Calculated properties

compound	symmetry	theory	result
PtNi3Ca2Sb4	No. 115	r2SCAN	distance between the nearest nickel and antimony atoms 2.47 Å; distance between the nearest platinum and antimony atoms 2.64 Å; distance between the nearest calcium and nickel atoms 3.32 Å
AgRu4Y5	No. 123	r2SCAN	distance between the nearest yttrium and ruthenium atoms 2.88 Å; distance between the nearest yttrium and silver atoms 3.16 Å
C3HF6KO4S2	No. 15	r2SCAN+rVV10	distance between the nearest hydrogen and carbon atoms 1.08 Å; distance between the nearest carbon and fluorine atoms 1.33 Å; distance between the nearest oxygen and sulfur atoms 1.44 Å; distance between the nearest potassium and oxygen atoms 2.64 Å
Ni7Sr2P4	No. 31	r2SCAN	distance between the nearest nickel and phosphorus atoms 2.15 Å; distance between the nearest strontium and phosphorus atoms 3.05 Å
LaAgK2Cl6	No. 14	r2SCAN+rVV10	distance between the nearest silver and chlorine atoms 2.71 Å; distance between the nearest lanthanum and chlorine atoms 2.77 Å; distance between the nearest potassium and chlorine atoms 3.10 Å
BaPdPtSn2	I-4m2	r2SCAN	distance between the nearest palladium and tin atoms 2.67 Å; distance between the nearest platinum and tin atoms 2.67 Å; distance between the nearest barium and palladium atoms 3.66 Å
TiInMgCl6	No. 9	r2SCAN+U+rVV10	distance between the nearest titanium and chlorine atoms 2.43 Å; distance between the nearest magnesium and chlorine atoms 2.48 Å; distance between the nearest indium and chlorine atoms 3.09 Å
SnIn4Br6	No. 128	r2SCAN+rVV10	distance between the nearest tin and bromine atoms 2.90 Å; distance between the nearest indium and bromine atoms 3.24 Å
In4RuSr	No. 63	r2SCAN	distance between the nearest ruthenium and indium atoms 2.66 Å; shortest In–In bond length 2.98 Å; distance between the nearest strontium and indium atoms 3.38 Å
Yb3PrS6	No. 11	r2SCAN+rVV10	distance between the nearest ytterbium and sulfur atoms 2.63 Å; distance between the nearest praseodymium and sulfur atoms 2.91 Å
BaC8	Fddd	r2SCAN	shortest C–C bond length 1.43 Å; distance between the nearest barium and carbon atoms 2.96 Å
ThPb3Na2Te6	No. 12	r2SCAN+rVV10	distance between the nearest thorium and tellurium atoms 3.13 Å; distance between the nearest lead and tellurium atoms 3.19 Å; distance between the nearest sodium and tellurium atoms 3.22 Å